Computed values

| compound | symmetry | functional | result |
|---|---|---|---|
| ZnNiO(AsO4) | Pnma | r²SCAN+U | minimum As–O interatomic distance 1.67 Å; minimum Zn–O interatomic distance 1.86 Å; minimum Ni–O interatomic distance 1.87 Å |
| Rb3MnO3 | P2_1/c | r²SCAN+U | minimum Mn–O interatomic distance 1.86 Å; minimum Rb–O interatomic distance 2.73 Å |
| VNi12Cu3 | P4/mmm | r2SCAN | shortest Ni–Ni bond length 2.46 Å; minimum V–Ni interatomic distance 2.46 Å; minimum Ni–Cu interatomic distance 2.47 Å |
| TlPrP2S7 | P2_1/c | r²SCAN+rVV10 | minimum P–S interatomic distance 2.00 Å; minimum Pr–S interatomic distance 2.91 Å; minimum Tl–S interatomic distance 3.21 Å |
| BaCuMgF7 | P2_1/c | r2SCAN | minimum Cu–F interatomic distance 1.85 Å; minimum Mg–F interatomic distance 1.89 Å; minimum Ba–F interatomic distance 2.58 Å |
| AgSnAsS4 | Imma | r2SCAN | minimum Ag–S interatomic distance 2.48 Å; minimum Sn–S interatomic distance 2.55 Å; minimum As–S interatomic distance 2.60 Å |
| Nb3V | Cmcm | r2SCAN | shortest V–V bond length 2.77 Å; minimum Nb–V interatomic distance 2.79 Å |
| PbAl3(BO3)4 | R32 | r2SCAN | minimum B–O interatomic distance 1.37 Å; minimum Al–O interatomic distance 1.86 Å; minimum Pb–O interatomic distance 2.38 Å |
| Sc8IrGa2 | C2/m | r2SCAN | minimum Sc–Ir interatomic distance 2.68 Å; minimum Sc–Ga interatomic distance 2.79 Å |
| Ba3Rh2O7 | I4/mmm | r2SCAN | minimum Rh–O interatomic distance 2.00 Å; minimum Ba–O interatomic distance 2.70 Å |
| Th5BS4 | I4/m | r2SCAN | minimum Th–B interatomic distance 2.71 Å; minimum Th–S interatomic distance 2.86 Å |
| TiNb2Ge | Cmcm | r2SCAN | minimum Ti–Ge interatomic distance 2.61 Å; shortest Nb–Nb bond length 2.70 Å |
| NiPtPoO6 | P4_2nm | r²SCAN+U | minimum Pt–O interatomic distance 1.99 Å; minimum Ni–O interatomic distance 2.02 Å; minimum Po–O interatomic distance 2.08 Å |
| YSn2Ge | P4/mmm | r2SCAN | shortest Sn–Sn bond length 3.14 Å; minimum Y–Ge interatomic distance 3.14 Å |
| CsCeSnSe4 | P21/m | r²SCAN+rVV10 | minimum Sn–Se interatomic distance 2.49 Å; minimum Ce–Se interatomic distance 3.00 Å; minimum Cs–Se interatomic distance 3.46 Å |
| PrVGe3 | P6_3/mmc | r2SCAN | shortest Ge–Ge bond length 2.55 Å; minimum V–Ge interatomic distance 2.57 Å; minimum Pr–Ge interatomic distance 3.14 Å |
| LaMgIn2 | Fm-3m | r2SCAN | minimum La–In interatomic distance 3.27 Å; minimum Mg–In interatomic distance 3.27 Å |
| La4InSb2 | I-42d | r²SCAN+rVV10 | minimum La–In interatomic distance 3.23 Å; minimum La–Sb interatomic distance 3.23 Å |
| V3MnIr6 | P21/m | r2SCAN | minimum V–Ir interatomic distance 2.60 Å; shortest Ir–Ir bond length 2.65 Å; minimum Mn–Ir interatomic distance 2.65 Å |
| Ba3Ge2P4 | C2/c | r²SCAN+rVV10 | minimum Ge–P interatomic distance 2.26 Å; minimum Ba–P interatomic distance 3.16 Å |
| BaScGa2 | P4/mmm | r2SCAN | shortest Ga–Ga bond length 2.74 Å; minimum Sc–Ga interatomic distance 2.92 Å; minimum Ba–Ga interatomic distance 3.52 Å |
| ScPd5Zn2 | I4/mmm | r2SCAN | minimum Pd–Zn interatomic distance 2.59 Å; shortest Pd–Pd bond length 2.83 Å; minimum Sc–Pd interatomic distance 2.83 Å |
| HfCo4Ag | F-43m | r2SCAN | shortest Co–Co bond length 2.40 Å; minimum Co–Ag interatomic distance 2.83 Å; minimum Hf–Co interatomic distance 2.83 Å |
| La4PdAl12 | Im-3m | r2SCAN | minimum Pd–Al interatomic distance 2.63 Å; shortest Al–Al bond length 2.89 Å; minimum La–Al interatomic distance 3.16 Å |